{"formula": "C14H24Cu2O18", "sg": "P-1", "xc": "r²SCAN+rVV10", "electric field gradient (EFG) Vzz at copper nuclei [×10²¹ V/m²]": -13.2, "electric field gradient asymmetry η at the copper nucleus": 0.11, "size of the Cu NMR quadrupolar coupling CQ [MHz]": 70.1, "position of the highest-frequency peak in the copper NQR spectrum [MHz]": 35.1}
{"formula": "CrRhAl5", "sg": "P4/mmm", "xc": "DFT-r2SCAN", "electric field gradient (EFG) Vzz at rhodium nuclei [×10²¹ V/m²]": 2.66, "electric field gradient asymmetry η at the rhodium nucleus": 0.00}
{"formula": "Cs2CoRhS4", "sg": "Fddd", "xc": "r²SCAN+rVV10", "electric field gradient (EFG) Vzz at cesium nuclei [×10²¹ V/m²]": 3.05, "electric field gradient asymmetry η at the cesium nucleus": 0.55, "size of the Cs NMR quadrupolar coupling CQ [MHz]": 0.253, "position of the highest-frequency peak in the cesium NQR spectrum [MHz]": 0.053, "electric field gradient (EFG) Vzz at cobalt nuclei [×10²¹ V/m²]": -5.84, "electric field gradient asymmetry η at the cobalt nucleus": 0.06}
{"formula": "Tl2Cu2SnS4", "sg": "Ibam", "xc": "DFT-r2SCAN", "electric field gradient (EFG) Vzz at tin nuclei [×10²¹ V/m²]": 4.56, "electric field gradient asymmetry η at the tin nucleus": 0.14, "electric field gradient (EFG) Vzz at sulfur nuclei [×10²¹ V/m²]": 10.2, "electric field gradient asymmetry η at the sulfur nucleus": 0.46, "size of the S NMR quadrupolar coupling CQ [MHz]": 17.2, "position of the highest-frequency peak in the sulfur NQR spectrum [MHz]": 8.88}
{"formula": "Ba2PdGe", "sg": "Amm2", "xc": "DFT-r2SCAN", "electric field gradient (EFG) Vzz at palladium nuclei [×10²¹ V/m²]": -16.1, "electric field gradient asymmetry η at the palladium nucleus": 0.05, "size of the Pd NMR quadrupolar coupling CQ [MHz]": 257, "position of the highest-frequency peak in the palladium NQR spectrum [MHz]": 77.0, "electric field gradient (EFG) Vzz at germanium nuclei [×10²¹ V/m²]": 2.99, "electric field gradient asymmetry η at the germanium nucleus": 0.43}
{"formula": "TaVW3", "sg": "Cmcm", "xc": "DFT-r2SCAN", "electric field gradient (EFG) Vzz at tantalum nuclei [×10²¹ V/m²]": -3.37, "electric field gradient asymmetry η at the tantalum nucleus": 0.80, "size of the Ta NMR quadrupolar coupling CQ [MHz]": 258, "position of the highest-frequency peak in the tantalum NQR spectrum [MHz]": 51.6, "electric field gradient (EFG) Vzz at vanadium nuclei [×10²¹ V/m²]": -0.74, "electric field gradient asymmetry η at the vanadium nucleus": 0.18}
{"formula": "PdTeS", "sg": "P3m1", "xc": "r²SCAN+rVV10", "electric field gradient (EFG) Vzz at tellurium nuclei [×10²¹ V/m²]": 2.54, "electric field gradient asymmetry η at the tellurium nucleus": 0.00, "electric field gradient (EFG) Vzz at sulfur nuclei [×10²¹ V/m²]": 2.52, "electric field gradient asymmetry η at the sulfur nucleus": 0.00, "size of the S NMR quadrupolar coupling CQ [MHz]": 4.24, "position of the highest-frequency peak in the sulfur NQR spectrum [MHz]": 2.12}
{"formula": "MgRhIrO6", "sg": "P-31c", "xc": "DFT-r2SCAN", "electric field gradient (EFG) Vzz at oxygen nuclei [×10²¹ V/m²]": 8.70, "electric field gradient asymmetry η at the oxygen nucleus": 0.08, "size of the O NMR quadrupolar coupling CQ [MHz]": 5.39, "position of the highest-frequency peak in the oxygen NQR spectrum [MHz]": 1.61}
{"formula": "Hf3VGa2N2", "sg": "P3m1", "xc": "DFT-r2SCAN", "electric field gradient (EFG) Vzz at vanadium nuclei [×10²¹ V/m²]": -0.02}
{"formula": "C22H24Cd2N10O12S2", "sg": "P-1", "xc": "r²SCAN+rVV10", "electric field gradient (EFG) Vzz at cadmium nuclei [×10²¹ V/m²]": -4.62, "electric field gradient asymmetry η at the cadmium nucleus": 0.04, "electric field gradient (EFG) Vzz at sulfur nuclei [×10²¹ V/m²]": -21.9, "electric field gradient asymmetry η at the sulfur nucleus": 0.77, "size of the S NMR quadrupolar coupling CQ [MHz]": 36.8, "position of the highest-frequency peak in the sulfur NQR spectrum [MHz]": 20.1}
{"formula": "LaHS", "sg": "P63/mmc", "xc": "DFT-r2SCAN", "electric field gradient (EFG) Vzz at lanthanum nuclei [×10²¹ V/m²]": 9.44, "electric field gradient asymmetry η at the lanthanum nucleus": 0.00, "size of the La NMR quadrupolar coupling CQ [MHz]": 47.0, "position of the highest-frequency peak in the lanthanum NQR spectrum [MHz]": 10.1, "electric field gradient (EFG) Vzz at hydrogen nuclei [×10²¹ V/m²]": -0.41, "electric field gradient asymmetry η at the hydrogen nucleus": 0.00}
{"formula": "Rh2Al8Si", "sg": "C2/m", "xc": "DFT-r2SCAN", "electric field gradient (EFG) Vzz at rhodium nuclei [×10²¹ V/m²]": -2.69, "electric field gradient asymmetry η at the rhodium nucleus": 0.52, "electric field gradient (EFG) Vzz at silicon nuclei [×10²¹ V/m²]": -2.18, "electric field gradient asymmetry η at the silicon nucleus": 0.86}